Simulation summary

[rev-vdW-DF2] tetragonal Ga₄GeSb₂Te in I4̄2m, No. 121, Sn substituting for Sb, 1 of 10 replaced (remark: doubtful: it includes the strain energy of another functional's geometry): substitution energy E_sub = 0.53 eV
[PBEsol] monoclinic ordered Hf₀.₅Zr₀.₅S₁.₅Te₀.₅ in P2/m, No. 10, Sc substituting for Hf (4-fold site), 1 of 4 replaced (remark: doubtful: it includes the strain energy of another functional's geometry): substitution energy E_sub = -0.16 eV
[PBEsol] monoclinic PdPtTe₂Se₂ in Pc, No. 7, P substituting for Te (next to 1 Pd, 2 Pt and 1 Se), 1 of 8 replaced (remark: doubtful): substitution energy E_sub = 0.10 eV
[SevenNet-l3i5 (machine-learned potential)] hexagonal TlYSSe in P6₃mc, No. 186, Te substituting for Se, 1 of 8 replaced: substitution energy E_sub = 0.71 eV
[r2SCAN] rhombohedral GeSiC₃ in R3̄m, No. 166, P substituting for Si, 1 of 8 replaced: substitution energy E_sub = 1.52 eV
[MACE-MPA-0 (machine-learned potential)] rhombohedral Al₅CuTi in R3m, No. 160, vanadium substituting for Ti, 1 of 4 replaced: substitution energy E_sub = 0.15 eV
[HSE06] Pt2B in P63/mmc, Ta substituting for Pt, 1 in 16: substitution energy E_sub = -0.45 eV
[PET-OMat-S+D3(BJ) (machine-learned potential)] tetragonal YGe₂NbO₈ in I4̄m2, No. 119, Si substituting for Ge (site 1 of 2), 1 of 8 replaced: substitution energy E_sub = -3.39 eV
[SevenNet-l3i5 (machine-learned potential)] tetragonal AlCo₃Y₂Ge₄ in P4̄m2, No. 115, Ga substituting for Al, 1 of 4 replaced: substitution energy E_sub = 0.35 eV
[LDA] triclinic Ga₂B₂P₃Sb in P1, No. 1, Se substituting for P (site 2 of 6), 1 of 12 replaced (remark: doubtful: it includes the strain energy of another functional's geometry): substitution energy E_sub = 0.97 eV
[r2SCAN] α-PbO2-type SnO₂, Be substituting for Sn, 1 of 8 replaced: substitution energy E_sub = 3.66 eV
[r2SCAN] tetragonal AlAgSe₂ in P4̄m2, No. 115, Cd substituting for Ag, 1 of 8 replaced: substitution energy E_sub = 0.72 eV